First-principles data

At the GGA-PBEsol level, zinc-blende GaAs (+3.6% strain applied along the [111] axis) shows a lowest optical-branch frequency at the BZ center (negative for an imaginary mode) of 246.8 cm^-1.
At the r2SCAN+rVV10 level, TiSnS4 (space group P-3m1) shows a calculated minimum direct energy gap of 0.801 eV.
According to MACE-MPA-0 (machine-learned potential), ScReNi4 (space group F-43m, cubic) has a longitudinal sound speed in the polycrystalline material of 5.174 km/s, a shear sound speed (polycrystalline) of 2.389 km/s and a Debye temperature from elastic wave velocities of 341.3 K.
At the vdW-DF2 level, Hf2ZrSnSe8 (space group P3m1, trigonal) shows a cell volume per atom of 29 A^3/atom.
At the PET-MAD-S 1.6 (machine-learned potential) level, Rb2NbSeBr3Cl2 (space group Fmm2, orthorhombic) shows a cell volume per atom of 31 A^3/atom.
At the revM11 level, In3Al3Sb2As4 (space group P3m1, trigonal) shows a calculated VBM–CBM gap of 4.9 eV.
According to WC, V2AlZn2 (space group P1) has a N(E) within ~0.4 eV of EF of 0.769 states/eV per atom.
At the r2SCAN+rVV10 level, NbNiCu2 (space group Pmmn, orthorhombic) shows a N(E) within ~0.2 eV of EF of 0.581 states/eV per atom.
At the HSE06 level, Sr2ZnCd3Sn2Si2 (space group C2, monoclinic) shows a calculated VBM–CBM gap of 0.0 eV.
According to DD-r2SCANH, CaZn2SeO6 (space group R3) has a calculated minimum direct energy gap of 4.822 eV.
At the r²SCAN level, Ruddlesden-Popper Sr2TiO4 (space group I4/mmm, tetragonal) ([001]–[110] shear strain: +0.75%) shows a mean NN distance of 2.113 Å, a minimum first-shell distance around Ti of 1.947 Å and a longest Ti–neighbour distance in the first coordination sphere of 1.991 Å.
According to HSE06, B2 IrAl (space group Pm-3m, cubic) (-0.75% strain applied along the [001] axis) (remark: without LO-TO splitting) has an ω_max(Γ) of 295 cm^-1.
At the r2SCAN+D3(BJ)-ATM level, stannite-type Cu2HgSnTe4 (ε_biax = +1.5% in the (001) plane) shows an energy difference ΔE with respect to the unstrained lattice of 2.236 meV/atom and a half-trace of the in-plane stress tensor (compression negative) of 0.793 GPa.
At the MACE-MPA-0+D3(BJ) (machine-learned potential) level, Ca4B2O6BrCl (space group P3m1) shows an E_form of -3.0 eV/atom.
At the r²SCAN level, CsWBr6 (space group R-3m) (+3% biaxial strain in the (0001) plane) shows a N(E) within ~0.2 eV of EF of 1.411 states/eV per atom, an energy difference ΔE with respect to the unstrained lattice of 3.943 meV/atom and a half-trace of the in-plane stress tensor (compression negative) of 0.477 GPa.
According to GGA-PBEsol, TaTiPd4Zn2 (space group Cmmm, orthorhombic) (remark: doubtful: it relaxed to a cell whose proportions differ from the given one's by over 8%) has an E_form of -0.5 eV/atom.
According to LDA, Cu2B2S3Se (space group C2) has a hole effective mass (harmonic mean over directions) of 0.460 m_e.
According to HSE06, Lu2C3N6 (space group R32) (+2.25% biaxial strain in the (10-10) plane) has a calculated VBM–CBM gap of 4.8 eV.
According to r²SCAN, V3CN2 (space group Amm2, orthorhombic) has an E_form of -0.8 eV/atom.
At the GGA-PBEsol level, Sn4Pb2SiC (space group I-4, tetragonal) shows a longitudinal sound speed in the polycrystalline material of 3.496 km/s, a shear sound speed (polycrystalline) of 1.856 km/s and a Debye temperature from elastic wave velocities of 203.1 K.
According to N12, Mg2CdZnO4 (space group R-3m, rhombohedral) (at a pressure of 15 GPa) has a cell volume per atom of 9 A^3/atom.
According to MS1, Cs4Ag2PAs (space group Amm2, orthorhombic) has a cell volume per atom of 37 A^3/atom.
According to r²SCAN, Zr2MnFeRu4 (space group I4/mmm, tetragonal) has a cell volume per atom of 15 A^3/atom.
At the MS2 level, LaAu5 (space group P4/mmm, tetragonal) shows an E_form of -0.3 eV/atom.